Computed values

Cobalt at the lanthanum position in hexagonal La2O3 in P-3m1, #164 (charge -1, spin 3/2, about C3v symmetry, nucleus: Co with 4 O at 2.00 to 2.08 Å, part of the defect and with the most spin) was studied in DD-PBE0 on HSE06 geometries (remark: transition-metal guests' couplings missed their lab check; the orbital term is left out, and may be large), where its isotropic ⁵⁹Co hyperfine coupling a equals -115 MHz and its axial ⁵⁹Co hyperfine coupling b (A∥ = a + 2b) equals -44.4 MHz.
Within HISS, sulfur at the nitrogen position complexed with tin at the gallium position in wurtzite GaN in P63mc, #186 (spin magnetic moments of 0 and 1 μB in charge states +2 and +1, respectively, metastable in charge state +2) (remark: the pair isn't bound at some charges; such barriers missed their lab check, and real ones can be far lower) is found to have a classical capture barrier from the configuration-coordinate curves (hole capture at charge +1) of 2.38 eV.
Within rev-vdW-DF2, a bilayer of H-MoSeTe (Te-Mo-Se from the bottom) on H-MoSeTe (Se-Mo-Te from the bottom) in AbA BaB stacking (sites lettered from the bottom, anions in capitals) (remark: not checked against measurements) is found to have an interlayer shear mode of rigid layers of 19.6 cm-1 and an interlayer breathing mode of rigid layers of 27.9 cm-1.
Within rev-vdW-DF2 with spin-orbit coupling, a 5-layer stack of H-MoTe2 in AbA BcB CaC BcB CaC stacking (stacking listed bottom to top, anions in uppercase) (remark: not checked against measurements) is found to have a valence band maximum relative to the vacuum above (at K) of -4.948 eV, a share of the valence band maximum on layer 1 from the bottom of 0.00 %, a share of the valence band maximum on layer 2 from the bottom of 1 %, a share of the valence band maximum on layer 3 from the bottom of 43 %, a share of the valence band maximum on layer 4 from the bottom of 2 % and a share of the valence band maximum on layer 5 from the bottom of 54 %.